Computed values

1. La6GeSb2Te3 (C2/m), 121Sb Mössbauer spectrum: r2SCAN+rVV10 Sb Mössbauer shift δ (w.r.t. InSb) 1.18 mm/s, Sb quadrupole coupling constant -0.78 mm/s, EFG Vzz (Sb) 1.77 ×10²¹ V/m², asymmetry parameter of the electric field gradient at Sb 0.17
2. NdOs4Sb12 (Im-3), 121Sb Mössbauer spectrum: DFT (r2SCAN) Sb Mössbauer shift δ (w.r.t. InSb) 0.05 mm/s, Sb quadrupole coupling constant 8.85 mm/s, EFG Vzz (Sb) -20.2 ×10²¹ V/m², asymmetry parameter of the electric field gradient at Sb 0.47